Computed values

compound, system, functional, remark, result
aqueous cleavage of the In-N bond of [In(OH)3-NH2]⁻ (a cluster model of InN in an alkali) by F⁻, "3 additional explicit waters, etchant concentration 1 mol/L, via initial coordination of the entering group to the metal", LC-ωPBE-D3(BJ)/SMD//B3LYP-D4, "this method missed its lab check; the change with temperature is unreliable; continuum solvation is poor at so high a charge; the metal has fewer neighbors than in many solids, so may react far more easily than its film; the metal may hold too few waters; ωB97M-V's barriers on metals are below measured ones", common logarithm of the transition-state theory (TST) rate per bond per second in 1 molar etchant at 80 °C 8.7
the aqueous cleavage of the Ge-Ge bond of Ge(GeH3)(OH)2-GeH3 (a cluster model of germanium) by water, "3 further explicit waters, in pure water, associative path", PBE0-D3(BJ)/SMD//B3LYP-D4, this method missed its lab check; the change with temperature is unreliable; ωB97M-V's barriers for Ge and SiGe are far above those from measured etch rates, log10(k_Eyring/s⁻¹) per bond at 80 °C in pure water -7.8; log10(k_Eyring/s⁻¹) per bond at 160 °C in pure water -5.7
"aqueous Sn(OH)3-OSn(OH)3 + HF2⁻ reaction (Sn–O cleavage, SnO2 cluster model)", "1 further explicit water, etchant at 1 mol/L, a path on which the metal first binds the new group", LC-ωPBE-D3(BJ)/SMD//B3LYP-D4, "this method missed its lab check; the change with temperature is unreliable; the metal has fewer neighbors than in many solids, so may react far more easily than its film; the metal may hold too few waters; with so few waters the separated reactants lie too high, so the etchant seems too reactive; ωB97M-V's barriers on metals are below measured ones; forms with a further bridge, which can be much lower, were left out", common logarithm of the transition-state theory (TST) rate per bond per second in 1 molar etchant at 80 °C 6.1
aqueous cleavage of the Si-O bond of Si(OSiH3)(OH)2-OSiH3 (a cluster model of SiO2) by water (helped by NH4⁺), "associative pathway, 3 additional explicit waters, etchant concentration 1 mol/L", r2SCAN-D4/SMD//B3LYP-D4, this method missed its lab check; the change with temperature is unreliable, common logarithm of the transition-state theory (TST) rate per bond per second in 1 molar etchant at 80 °C -0.9
"breaking of the Si-C bond in a cluster model of SiC or SiCO, Si(CH2SiH3)(OH)2-CH2SiH3, through acid hydrolysis with H3O⁺ in water", "adduct-free direct pathway, 1 M etchant, 3 added explicit waters", ωB97M-V/C-PCM//B3LYP-D4, "this method missed its lab check; the change with temperature is unreliable; a lower path may exist; probably too high, as the hydronium must stay beside the bond", common logarithm of the transition-state theory (TST) rate per bond per second in 1 molar etchant at 80 °C -11.5; common logarithm of the transition-state theory (TST) rate per bond per second in 1 molar etchant at 160 °C -8.9
the aqueous cleavage of the B-O bond of B(OH)2-OSi(OH)3 (a cluster model of borosilicate glass) by H2PO4⁻, "3 further explicit waters, etchant at 1 mol/L, associative path", PBE0-D3(BJ)/SMD//B3LYP-D4, this method missed its lab check; the change with temperature is unreliable, common logarithm of the transition-state theory (TST) rate per bond per second in 1 molar etchant at 80 °C 6.0; common logarithm of the transition-state theory (TST) rate per bond per second in 1 molar etchant at 160 °C 5.5
the aqueous cleavage of the Ge-Si bond of GeH3-SiH3 (a cluster model of SiGe) by F⁻, "3 further explicit waters, etchant at 1 mol/L, direct path with no adduct", LC-ωPBE-D3(BJ)/SMD//B3LYP-D4, this method missed its lab check; the change with temperature is unreliable; ωB97M-V's barriers for Ge and SiGe are far above those from measured etch rates, common logarithm of the transition-state theory (TST) rate per bond per second in 1 molar etchant at 80 °C -15.1
reaction of ScF2(H2O)–OSc(OH)2(H2O) (model compound for Sc2O3) with HF and the H3O⁺ ion that cleaves the Sc–O linkage in water, "with 3 extra waters treated explicitly, 1 mol L⁻¹ preassembled etchant, metal first coordinates the incoming group", r2SCAN-D4/SMD//B3LYP-D4, "this method missed its lab check; the change with temperature is unreliable; the metal has fewer neighbors than in many solids, so may react far more easily than its film; the metal may hold too few waters; ωB97M-V's barriers on metals are below measured ones; forms with a further bridge, which can be much lower, were left out", log10 of the Eyring rate constant per bond (s⁻¹) at 80 °C and 1 M preassociated etchant 6.3
aqueous oxidation of the Si-H bond of Si(SiH3)2F-H (a cluster model of silicon) by H2O2 with HF, "3 additional explicit water molecules, 1 M preassociated etchant, single-step oxidation", PBE0-D3(BJ)/SMD//B3LYP-D4, this method missed its lab check; the change with temperature is unreliable, log10 of the Eyring rate constant per bond (s⁻¹) at 80 °C and 1 M preassociated etchant -2.0
aqueous-phase scission of the silicon–germanium bond in SiH(SiH3)2-GeH3 (a molecular model for SiGe) by the F⁻ ion, "associative pathway, 3 additional explicit waters, etchant concentration 1 mol/L", PBE0-D3(BJ)/SMD//B3LYP-D4, this method missed its lab check; the change with temperature is unreliable; ωB97M-V's barriers for Ge and SiGe are far above those from measured etch rates, common logarithm of the transition-state theory (TST) rate per bond per second in 1 molar etchant at 80 °C -4.3
"Si-Si bond scission (Si cluster model: SiH(SiH3)2-SiH3, etchant: aqueous HO2⁻, O-O bond unbroken)", "associative pathway, 3 additional explicit waters, etchant concentration 1 mol/L", ωB97M-V/C-PCM//B3LYP-D4, this method missed its lab check; the change with temperature is unreliable, common logarithm of the transition-state theory (TST) rate per bond per second in 1 molar etchant at 80 °C -0.3
"the aqueous oxidation of the Si-Si bond of SiH(OH)-Si on an edge of a ten-atom cage cut from silicon and capped with H, as on a (100) face (a cluster model of silicon) by H2O2", "3 further explicit waters, etchant at 1 mol/L, multistep oxidation", r2SCAN-D4/SMD//B3LYP-D4, this method missed its lab check; the change with temperature is unreliable, common logarithm of the transition-state theory (TST) rate per bond per second in 1 molar etchant at 80 °C 2.0
water attack on cluster-modeled SiGe (GeF3-SiH3) with Ge-Si bond rupture in aqueous solution, "model with 3 extra explicit waters, reacting associatively in pure water", PBE0-D3(BJ)/SMD//B3LYP-D4, this method missed its lab check; the change with temperature is unreliable; ωB97M-V's barriers for Ge and SiGe are far above those from measured etch rates, log10(k_Eyring/s⁻¹) per bond at 80 °C in pure water -15.2; log10(k_Eyring/s⁻¹) per bond at 160 °C in pure water -11.5
aqueous Si-Si bond oxidation reaction Si(SiH3)2(OH)-SiH3 + H2O2 (cluster model of silicon), "1 further explicit water, etchant at 1 mol/L, multistep oxidation", ωB97M-V/C-PCM//B3LYP-D4, this method missed its lab check; the change with temperature is unreliable, common logarithm of the transition-state theory (TST) rate per bond per second in 1 molar etchant at 80 °C -7.4
Si–Si bond breaking by F⁻ attack on Si(SiH3)2F-SiH3 in water (cluster model for Si), "associative pathway, 3 additional explicit waters, etchant concentration 1 mol/L", DLPNO-CCSD(T)/CBS//B3LYP-D4 plus ωB97M-V/SMD solvation, this method missed its lab check; the change with temperature is unreliable, common logarithm of the transition-state theory (TST) rate per bond per second in 1 molar etchant at 80 °C -1.4
Ge–H bond oxidation in GeH(GeH3)2-H (germanium cluster model) by aqueous peracetic acid (PAA), "one-step oxidation, [etchant] = 1 M, 3 extra explicit H2O", ωB97M-V/C-PCM//B3LYP-D4, "this method missed its lab check; the change with temperature is unreliable; B3LYP-D4 and ωB97M-V disagree, so the saddle may be misplaced; probably too high, as this functional overestimates saddles with a long O-O bond; ωB97M-V's barriers for Ge and SiGe are far above those from measured etch rates", common logarithm of the transition-state theory (TST) rate per bond per second in 1 molar etchant at 80 °C -9.6
the aqueous cleavage of the Si-Sn bond of SiF3-SnH3 (a cluster model of SiGeSn) by F⁻, "3 further explicit waters, etchant at 1 mol/L, associative path", PBE0-D3(BJ)/SMD//B3LYP-D4, "this method missed its lab check; the change with temperature is unreliable; rough, as its top isn't a saddle", common logarithm of the transition-state theory (TST) rate per bond per second in 1 molar etchant at 80 °C 6.8
Si-N cleavage reaction in the SiN_x wet etch by aqueous HF (model cluster Si(OH)3-NHSiH3), "associative pathway, 3 additional explicit waters, etchant concentration 1 mol/L", DLPNO-CCSD(T)/CBS//B3LYP-D4 plus ωB97M-V/SMD solvation, this method missed its lab check; the change with temperature is unreliable; ωB97M-V's Si-N barriers are far below those from measured etch rates, common logarithm of the transition-state theory (TST) rate per bond per second in 1 molar etchant at 80 °C 3.4
Ti–N bond breaking by acid (H3O⁺) hydrolysis at an oxidized titanium nitride surface in water (cluster model: Ti(OH)3-NHTi(OH)3), "reactants plus 3 explicit H2O, etchant conc. 1 M, hydrolysis route", PBE0-D3(BJ)/SMD//B3LYP-D4, "this method missed its lab check; the change with temperature is unreliable; the metal has fewer neighbors than in many solids, so may react far more easily than its film; the metal may hold too few waters; ωB97M-V's barriers on metals are below measured ones; forms with a further bridge, which can be much lower, were left out", common logarithm of the transition-state theory (TST) rate per bond per second in 1 molar etchant at 80 °C 9.0; common logarithm of the transition-state theory (TST) rate per bond per second in 1 molar etchant at 160 °C 10.0
Si-N cleavage reaction in the SiN_x wet etch by aqueous HCl (model cluster Si(NH2)3-N(SiH3)2), "with 3 extra waters treated explicitly, 1 mol L⁻¹ preassembled etchant, direct pathway involving no adduct", PBE0-D3(BJ)/SMD//B3LYP-D4, "this method missed its lab check; the change with temperature is unreliable; probably overstates the barrier, as another protonated group would leave first; ωB97M-V's Si-N barriers are far below those from measured etch rates", log10 of the Eyring rate constant per bond (s⁻¹) at 80 °C and 1 M preassociated etchant -10.9
aqueous cleavage of the Si-Si bond of SiH(OH)-SiH2 in the ring SiH(OH)(SiH2)4 (a cluster model of amorphous silicon) by OH⁻, "adduct-free direct pathway, 1 M etchant, 3 added explicit waters", LC-ωPBE-D3(BJ)/SMD//B3LYP-D4, this method missed its lab check; the change with temperature is unreliable; a lower path may exist, common logarithm of the transition-state theory (TST) rate per bond per second in 1 molar etchant at 80 °C 1.1
aqueous cleavage of the Si-O bond of Si(CH2SiH3)(OH)2-OSiH3 (a cluster model of a low-k film or a silane's monolayer) by water, "model with 3 extra explicit waters, reacting associatively in pure water", LC-ωPBE-D3(BJ)/SMD//B3LYP-D4, this method missed its lab check; the change with temperature is unreliable, log10(k_Eyring/s⁻¹) per bond at 80 °C in pure water -3.9; log10(k_Eyring/s⁻¹) per bond at 160 °C in pure water -2.7
the aqueous cleavage of the Si-O bond of Si(CH3)3-OSi(CH3)3 by acid hydrolysis with H3O⁺, "3 further explicit waters, etchant at 1 mol/L, direct path with no adduct", r2SCAN-D4/SMD//B3LYP-D4, "this method missed its lab check; the change with temperature is unreliable; a structure keeps a stray imaginary mode; probably too high, as the hydronium must stay beside the bond", common logarithm of the transition-state theory (TST) rate per bond per second in 1 molar etchant at 80 °C -2.4; common logarithm of the transition-state theory (TST) rate per bond per second in 1 molar etchant at 160 °C -1.1
the aqueous cleavage of the Ga-N bond of Ga(OH)2(H2O)-NHGa(OH)2(H2O) (a cluster model of GaN) by acid hydrolysis with H3O⁺, "3 further explicit waters, etchant at 1 mol/L, hydrolysis", r2SCAN-D4/SMD//B3LYP-D4, "this method missed its lab check; the change with temperature is unreliable; the metal has fewer neighbors than in many solids, so may react far more easily than its film; the metal may hold too few waters; ωB97M-V's barriers on metals are below measured ones; forms with a further bridge, which can be much lower, were left out", common logarithm of the transition-state theory (TST) rate per bond per second in 1 molar etchant at 80 °C 3.3; common logarithm of the transition-state theory (TST) rate per bond per second in 1 molar etchant at 160 °C 5.1
aqueous Ga–Sb oxidation reaction between Br2 and the GaCl2(H2O)–SbH2 molecular cluster model of GaSb, "stepwise oxidative pathway, 1 M etchant, 3 added explicit waters", LC-ωPBE-D3(BJ)/SMD//B3LYP-D4, "this method missed its lab check; the change with temperature is unreliable; rough, as its top isn't a saddle; B3LYP-D4 and ωB97M-V disagree, so the saddle may be misplaced; the metal has fewer neighbors than in many solids, so may react far more easily than its film; the metal may hold too few waters; ωB97M-V's barriers on metals are below measured ones", common logarithm of the transition-state theory (TST) rate per bond per second in 1 molar etchant at 80 °C 7.5
the aqueous cleavage of the Ge-Ge bond of GeH2(GeH3)-GeH3 (a cluster model of germanium) by water (helped by ethylenediamine), "3 further explicit waters, etchant at 1 mol/L, direct path with no adduct", ωB97M-V/C-PCM//B3LYP-D4, this method missed its lab check; the change with temperature is unreliable; ωB97M-V's barriers for Ge and SiGe are far above those from measured etch rates, common logarithm of the transition-state theory (TST) rate per bond per second in 1 molar etchant at 80 °C -8.1
Si–N bond cleavage in the silicon nitride cluster model Si(NH2)3-N(SiH3)2 by F⁻ with NH4⁺ in aqueous solution, "extra explicit H2O: 3, etchant: 1 mol/L, preassociated, mechanism: associative", LC-ωPBE-D3(BJ)/SMD//B3LYP-D4, "this method missed its lab check; the change with temperature is unreliable; probably overstates the barrier, as another protonated group would leave first; ωB97M-V's Si-N barriers are far below those from measured etch rates", log10 of the Eyring rate constant per bond (s⁻¹) at 80 °C and 1 M preassociated etchant 1.3
Si–H bond-breaking reaction of the model silicon cluster SiH2(SiH3)-H with OH⁻ in water, "associative pathway, 3 additional explicit waters, etchant concentration 1 mol/L", DLPNO-CCSD(T)/CBS//B3LYP-D4 plus ωB97M-V/SMD solvation, this method missed its lab check; the change with temperature is unreliable, common logarithm of the transition-state theory (TST) rate per bond per second in 1 molar etchant at 80 °C 0.5
aqueous cleavage of the Al-O bond of [Al(OH)3-OSi(OH)3]⁻ (a cluster model of a silicate of Al) by F⁻, "3 additional explicit waters, etchant concentration 1 mol/L, via initial coordination of the entering group to the metal", PBE0-D3(BJ)/SMD//B3LYP-D4, "this method missed its lab check; the change with temperature is unreliable; continuum solvation is poor at so high a charge; the metal has fewer neighbors than in many solids, so may react far more easily than its film; the metal may hold too few waters; ωB97M-V's barriers on metals are below measured ones; forms with a further bridge, which can be much lower, were left out", common logarithm of the transition-state theory (TST) rate per bond per second in 1 molar etchant at 80 °C 3.3
oxidation of the Si-Si bond in the silicon cluster model Si(OH)3-SiH3 by aqueous H2O2/NH3, "3 more explicit waters, c(etchant) = 1 mol/L, etchant preassembled, oxidation in multiple steps", r2SCAN-D4/SMD//B3LYP-D4, this method missed its lab check; the change with temperature is unreliable, log10 of the Eyring rate constant per bond (s⁻¹) at 80 °C and 1 M preassociated etchant 5.1
the aqueous cleavage of the Si-O bond of Si(OH)3-OSi(OH)3 (a cluster model of SiO2) by H2F3⁻, "3 further explicit waters, etchant at 1 mol/L, associative path", r2SCAN-D4/SMD//B3LYP-D4, this method missed its lab check; the change with temperature is unreliable, common logarithm of the transition-state theory (TST) rate per bond per second in 1 molar etchant at 80 °C 7.0
Si–Br bond cleavage in SiH3-Br by F⁻ in aqueous solution, "associative pathway, 3 additional explicit waters, etchant concentration 1 mol/L", LC-ωPBE-D3(BJ)/SMD//B3LYP-D4, "this method missed its lab check; the change with temperature is unreliable; rough, as its top isn't a saddle", common logarithm of the transition-state theory (TST) rate per bond per second in 1 molar etchant at 80 °C 7.2